Simulation summary

low-density amorphous InGaZnO$_4$ (4.75 g/cm³), O atom (bonded to 1 In, 1 Ga and 1 Zn; to 2 In, 1 Ga and 1 Zn without the defect; 2.36 Å from the defect) at an O vacancy (charge +2; the missing O was bonded to 2 In and 1 Zn; nearest metals In at 2.2 Å, Zn at 2.3 Å, In at 2.4 Å, Ga at 3.2 Å and In at 3.5 Å) by LAK on r2SCAN geometries (remark: such values missed their lab check; a learned potential made the glass; includes a lasting rearrangement of the glass) → quadrupole coupling C_Q of ¹⁷O 4.66 MHz